francium sodium cerium iodide (Fr2NaCeI6) (Fm-3m, No. 225) | r2SCAN+U | average Fr Bader charge: 0.88 e | average Na Bader charge: 0.87 e | average Ce Bader charge: 1.86 e | average I Bader charge: -0.75 e
tantalum molybdenum sulfide (TaMoS4) (Pm, No. 6) | DFT-HSE06 | largest unsigned sphere-projected magnetic moment among molybdenum sites: 0.38 Bohr magnetons
Cr-Fe-Ir compound Cr2FeIr (Immm, No. 71) | DFT-r2SCAN | D(EF) with spin-orbit interaction: 0.75 per eV per atom | E_coh (SOC): 4.53 eV per atom
calcium nickel aluminum phosphide (Ca2Ni7AlP3) (I-4m2, No. 119) | DFT-r2SCAN (remark: metallic, and in good metals electrons carry most of the heat) | ratio of bulk modulus to shear modulus: 2.29 | longitudinal elastic wave velocity (vl): 6.27 km/s | vt: 3.29 km/s | mean sound speed: 3.68 km/s | Debye characteristic temperature: 458 K | glass limit of κ_lat: 1.2 W/(m K)
Sr3Au9Sn2 (Immm) | DFT-r2SCAN | unscreened intraband plasma energy: 4.06 eV | lowest principal unscreened plasma frequency: 3.89 eV | localised surface plasmon Q factor (−ε1/ε2) for 633 nm light: 0.75 | solar energy absorption of an opaque layer: 33 % | T_lum (film thickness 10 nm): 30 % | hyperbolic window width: 0.00 eV
erbium iridium iodide (Er7IrI12) (R-3, No. 148) | r2SCAN+rVV10 | electron mass m* in the basal (ab) plane: 4.5 m_e | electron effective mass along the c axis: 1.1 m_e
sodium indium gallium fluoride (NaIn2GaF6) (Fm-3m, No. 225) | DFT-r2SCAN | ΔE(VB1–VB2): 0.04 eV
bismuth indium oxide (Bi2In3O8) (C2/m, No. 12) | DFT-r2SCAN | computed energy band gap: 0.00 eV
BiGaHfO5 (C2/c) | DFT-r2SCAN | EFG Vzz (Bi): 46.7 ×10²¹ V/m² | Bi quadrupolar asymmetry parameter ηQ: 0.64 | absolute value of eQV_zz/h at the bismuth nucleus: 477 MHz | highest Bi NQR frequency: 76.8 MHz | EFG Vzz (Ga): 3.28 ×10²¹ V/m² | Ga quadrupolar asymmetry parameter ηQ: 0.21
Na3Co(CO3)(PO4) (P21, No. 4) | r2SCAN+U | ratio of bulk modulus to shear modulus: 3.31 | longitudinal elastic wave velocity (vl): 5.65 km/s | vt: 2.62 km/s | mean sound speed: 2.95 km/s | Debye characteristic temperature: 389 K | glass limit of κ_lat: 1.2 W/(m K)
Y-Cu-Zn compound YCu2Zn3 (P6/mmm, No. 191) | DFT-r2SCAN | EFG Vzz (Zn): -3.28 ×10²¹ V/m² | Zn quadrupolar asymmetry parameter ηQ: 0.74 | absolute value of eQV_zz/h at the zinc nucleus: 9.68 MHz | highest Zn NQR frequency: 2.67 MHz
LaSnSb2 (P4/nmm) | r2SCAN+rVV10 | NN Sb–Sb separation: 3.14 Å | NN Sn–Sn separation: 3.14 Å | shortest La–Sb distance: 3.23 Å
barium manganese iron oxide (BaMn2Fe4O11) (Cc, No. 9) | r2SCAN+U | NV (300 K): 4.4e+19 per cm³ | splitting between the top valence band and the next same-spin band: 0.00 eV | splitting between the highest spin-up and highest spin-down valence states: 0.31 eV
calcium cobalt manganese oxide (Ca3CoMnO6) (C2/c, No. 15) | r2SCAN+U | NV (300 K): 1e+20 per cm³ | splitting between the top valence band and the next same-spin band: 0.19 eV | splitting between the highest spin-up and highest spin-down valence states: 0.18 eV
francium silver scandium bromide (Fr2AgScBr6) (Fm-3m, No. 225) | r2SCAN + spin-orbit coupling | VB spin splitting: 0.00 meV | valence-band spin-splitting strength αv: 0.00 eV Å | magnitude of the conduction-band spin splitting: 0.00 meV | conduction-band spin-splitting constant α: 0.00 eV Å
potassium yttrium iodide (KY2I7) (Cmmm, No. 65) | r2SCAN+rVV10 | Bader volume averaged over K sites: 27.5 Å3 | Bader volume averaged over Y sites: 15.8 Å3 | Bader volume averaged over I sites: 51.0 Å3
cesium lanthanum bismuth sulfide (Cs4La3BiS8) (R-3m, No. 166) | r2SCAN+rVV10 | Bader volume averaged over Cs sites: 37.3 Å3 | Bader volume averaged over La sites: 21.6 Å3 | Bader volume averaged over Bi sites: 23.1 Å3 | Bader volume averaged over S sites: 33.9 Å3
palladium platinum indium telluride (Pd3PtIn2Te6) (P-3m1, No. 164) | DFT-HSE06 | computed energy band gap: 0.00 eV
RbTlCO3 (C2/m, No. 12) | DFT-r2SCAN | shortest C–O distance: 1.27 Å | shortest Tl–O distance: 2.55 Å | shortest Rb–O distance: 2.85 Å
C17H16O (P21) | r2SCAN+rVV10 | electron mass parallel to the b-axis: 2.2 m_e | effective electron mass at 2° to the a direction: 2.5 m_e | electron mass 2° off the ab-plane normal: 16 m_e
barium zinc hydride (Ba2ZnH6) (Fm-3m, No. 225) | DFT-r2SCAN | average Ba Bader charge: 1.41 e | average Zn Bader charge: 0.74 e | average H Bader charge: -0.59 e
CsLiY2Te4 (Cmcm) | r2SCAN+rVV10 | enthalpy of formation: -1.57 eV per atom
strontium phosphide (SrP15) (P-1, No. 2) | r2SCAN+rVV10 | average Sr Bader charge: 1.50 e | average P Bader charge: -0.10 e
Rh-Ga-Al compound Rh3GaAl2 (P4/mmm, No. 123) | DFT-r2SCAN | real part of the dielectric function at 633 nm: 1.8 | optical dielectric constant (imaginary part, 633 nm): 14